{"formula": "α-Al2O3", "sg": "R-3c", "case": "H–La defect pair (H_i–La_Al), charge 0, spin 1/2, about C1 symmetry, nucleus: O with 4 Al at 1.87 to 1.97 Å and 1 H at 2.02 Å, 2.02 Å from the atom with the most spin", "xc": "DD-PBE0 on HSE06 geometries", "remark": "this charge is never the stable one", "isotropic ¹⁷O HFCC [MHz]": -44.0, "uniaxial hyperfine constant b of the oxygen-17 nucleus (A∥ = a + 2b) [MHz]": -10.3, "oxygen-17 quadrupole coupling constant (QCC) [MHz]": 2.34, "N↑ − N↓ in the atom's Voronoi cell [electrons]": 0.055}
{"formula": "monoclinic HfO2", "sg": "P2_1/c", "case": "Nb–Ca defect pair (Nb_Hf–Ca_Hf), charge -2, spin 1/2, about C1 symmetry, nucleus: O with 3 Hf at 2.08 to 2.28 Å and 1 Nb at 2.27 Å, 2.27 Å from the atom with the most spin", "xc": "HSE06 hybrid DFT", "isotropic ¹⁷O HFCC [MHz]": -0.27, "uniaxial hyperfine constant b of the oxygen-17 nucleus (A∥ = a + 2b) [MHz]": -3.15, "N↑ − N↓ in the atom's Voronoi cell [electrons]": 0.029, "atomic p spin population ρ_p (PAW sphere) [electrons]": 0.006}